[PBE] Cd₈Se₄TeS₃ [R3m]: hole effective mass m_h* harmonically averaged over directions = 0.180 mₑ, alloy formation enthalpy from the R3m parent compounds Cd₂SeTe and Cd₂SeS = 7.816 meV/atom